First-principles data

Formula  Space group  Method  Lattice parameter along the a axis [angstrom]  Lattice constant c [angstrom]  Theoretical density [g/cc]  Mean NN distance [angstrom]  measured
BiAlO3  R3m  r²SCAN  5.369  6.717  8.435  1.941  BiAlO3 (perovskite, R3c): density = 8.201 g/cm³ (from unit-cell volume)